We ran r2SCAN on Li4Ni3Cu9 (R32) and found that its formation energy from the elements is 0.02 eV atom⁻¹.
We ran r2SCAN+U+V on Mn2TaAs2F3 (Cm, #8) (element: Mn) and found that its average linear-response Hubbard U (r2SCAN) is 5.08 eV and its average metal–ligand intersite Hubbard V from linear response (r2SCAN) is 0.32 eV.